First-principles data

binary-encounter-Bethe (BEB) theory on Hartree-Fock orbitals with an ωB97M-V threshold predicts that gaseous Zn(dmp)2 (name: bis(3-dimethylaminopropyl)zinc) (remark: this method missed its lab check) has a peak total electron-impact ionization cross section of 33.4 Å².
optB86b-vdW gives a 5-layer stack of H-MoTe2 in AbA BcB AbA CaC AbA stacking (sites labeled bottom to top, uppercase for anions and lowercase for cations) (remark: not checked against measurements) a mean electrostatic potential at layer 2's atoms minus layer 1's (from the bottom) of -42.3 mV, a mean electrostatic potential at layer 3's atoms minus layer 2's (from the bottom) of 52.7 mV, a mean electrostatic potential at layer 4's atoms minus layer 3's (from the bottom) of 54.1 mV and a mean electrostatic potential at layer 5's atoms minus layer 4's (from the bottom) of -60.6 mV.
B2GP-PLYP-D3(BJ)//ωB97X-D3(BJ) predicts that gaseous Zr(NHMe)(NMe2)3 (name: tris(dimethylamido)(methylamido)zirconium) (remark: not checked against measurements; the ion is at best metastable) has an adiabatic electron affinity of -0.51 eV and an anion vertical detachment energy of 0.28 eV.
r²SCAN gives interstitial O near the interface of amorphous Al2O3 on amorphous In3GaZn2O8 (2.5 Å into the amorphous In3GaZn2O8 from interface 2, bonded to 1 Ga + 2 In + 1 Zn at charge +1, bonded to 3 In + 1 Zn at charge -2) (remark: one site in one model; shallow levels aren't counted) a stable charge with the Fermi level at the VBM of amorphous In3GaZn2O8 of 0.00 e and a stable charge with the Fermi level at the CBM of amorphous In3GaZn2O8 of -2 e.
r2SCAN with semicore states gives an O atom (bonded to 3 Ga at 1.84 to 1.94 Å) (the highest in coupling of 3 such) in Ga2O3 with an amorphous structure (undefected host, quenched structure no. 5) (remark: such values missed their lab check; a learned potential made the glass) a quadrupole coupling C_Q of ¹⁷O of 4.43 MHz.
transition-state theory with Eckart tunneling on CCSD(T)//ωB97X-D3(BJ) gives the protolysis MoO2Br2 + CH3C(O)OH → MoO2(CH3C(O)O)Br + HBr (gas phase) (remark: the same calculation in ωB97M-V missed its lab check on rates; its basis overbinds saddles with such heavy atoms, so the barrier is probably too low) a log10 of the rate constant in cm³ molecule⁻¹ s⁻¹ (100 °C, high-pressure limit) of -19.6, a log10 of the rate constant in cm³ molecule⁻¹ s⁻¹ (200 °C, high-pressure limit) of -18.7, a log10 of the rate constant in cm³ molecule⁻¹ s⁻¹ (300 °C, high-pressure limit) of -18.0 and a log10 of the rate constant in cm³ molecule⁻¹ s⁻¹ (400 °C, high-pressure limit) of -17.5.
r²SCAN predicts that an In atom (bonded to 5 O; 3.43 Å from the defect) at an O vacancy holding one H (charge +1; as H on metal; the missing O was bonded to 4 In; nearest metals In at 2.0 Å, In at 2.4 Å, In at 2.4 Å, In at 2.9 Å and In at 3.4 Å) in amorphous In-Zn mixed oxide with a molar In-to-Zn ratio of 5:1 (remark: not checked against measurements; a learned potential made the glass; without the cell's charged background, about 0.2 eV higher per unit of positive charge; with the core hole its sign may differ) has an initial-state In 1s binding-energy shift (relative to its element's mean in the defect-free film) of 0.11 eV and an initial-state In 1s binding-energy shift (relative to the same atom without the defect) of 0.15 eV.
RPBE on r2SCAN geometries predicts that vacancy-mediated Au diffusion in Ta2AlC in P6_3/mmc (on the Al sublattice, in a pair with one Al vacancy) (remark: not checked against measurements) has a solute-vacancy binding energy (positive if they attract) of -0.09 eV.
r²SCAN gives Mg on Zr's site next to Si on Zr's site in monoclinic ZrO2 in P21/c (charge -2, C1 symmetry, local vibrational mode: the 2nd highest of 3, mainly a stretch of O-Si) (remark: its lab check passed, but had no case like this; the structure may be metastable in r2SCAN) an isotope shift of the harmonic wavenumber (³⁰Si in place of ²⁸Si at the defect's Si) of -7.6 cm-1 and an isotope shift of the harmonic wavenumber (¹⁸O in place of ¹⁶O at an O 1.64 Å from the defect's Si) of -31.1 cm-1.
r²SCAN gives Ti on the Si site adjacent to a C vacancy in 4H-carborundum (4H structure, charge state -2, at the carbon site coordinated by 4 Si at 1.88 to 1.90 Å and the silicon site coordinated by 4 C at 1.88 to 1.89 Å) (remark: such values missed their lab check) an initial-state C 1s binding-energy shift from the perfect crystal (mean over 2 atoms 2.6 Å from the defect's centre, the lower in value of 2 sorts there) of -1.29 eV, an initial-state C 1s binding-energy shift from the perfect crystal (one atom 2.6 Å from the defect's centre, the higher in value of 2 sorts there) of -1.21 eV, an initial-state C 1s binding-energy shift from the perfect crystal (one atom 3.0 Å from the defect's centre) of -0.72 eV, an initial-state C 1s binding-energy shift from the perfect crystal (mean over 2 atoms 3.2 Å from the defect's centre) of -0.93 eV, an initial-state C 1s binding-energy shift from the perfect crystal (mean over 2 atoms 3.5 Å from the defect's centre) of -0.66 eV and an initial-state C 1s binding-energy shift from the perfect crystal (mean over 2 atoms 3.6 Å from the defect's centre) of -0.56 eV.
RPBE//rev-vdW-DF2 predicts that Zn(C2H5)2 adsorbed on an Ir(111) slab already carrying 2.5 Me-amd per nm² (1.61 nm² cell, Me-amd: N,N'-dimethylacetamidinate) (remark: the same calculation in rev-vdW-DF2 missed its lab check on clean surfaces; an adsorbed state may be short-lived; it may split as it lands; the clean surface's cell may differ in width) has a change in adsorption energy from the clean surface (positive if weaker) of 1.07 eV.
r2SCAN + one-dimensional multiphonon theory with HSE06 coupling gives a substitutional Sn atom adjacent to a substitutional Te atom in diamond cubic elemental silicon in Fd-3m (total magnetic moment 1 μB for q = +1 and 0 μB for q = 0) (remark: depends on the cell's size; other routes probably dominate; such values missed their lab check badly, and real capture can be far faster) a direct multiphonon capture cross-section at 300 K (electron capture at charge +1) of 8.4e-15 cm².